Ag₂InGaO₄ (#12); DFT-r2SCAN; enthalpy of formation: -1.30 eV per atom
SnTe₂ (#164); optB86b-vdW; enthalpy of formation: -0.13 eV per atom
C54 TiGe2 (Fddd); DFT-r2SCAN; enthalpy of formation: -0.39 eV per atom
MgSc₂Te₄ (#12); r2SCAN+rVV10; enthalpy of formation: -1.33 eV per atom
K2Sn2O3 (I213); r2SCAN+rVV10; enthalpy of formation: -1.64 eV per atom
Ba₃Sc₂O₅Br₂ (#139); HSE06+D3; enthalpy of formation: -3.24 eV per atom
MoFe2 Laves phase (P63/mmc); DFT-r2SCAN; enthalpy of formation: 0.14 eV per atom
ZnBeTe2 (I-42d); DFT-r2SCAN; enthalpy of formation: -0.51 eV per atom